DFT results

Task: estimate the DFT (r2SCAN) result for CsCl-structured RuAl(110) on both sides of 7.9 S atoms per square nanometre (layers listed bottom to top, close-packed directions aligned) (remark: this method missed its lab check; an idealized interface; the parted faces rebuild; it has moments that may be an artifact).
Answer: interface-stack work of separation, weakest plane 1.78 J m⁻²

Q: What does DFT (r2SCAN) give for fcc Rh with a Σ19 (532)[1̄11] symmetric tilt grain boundary (remark: not checked against measurements)?
A: The ideal work of separation is 3.96 J m⁻².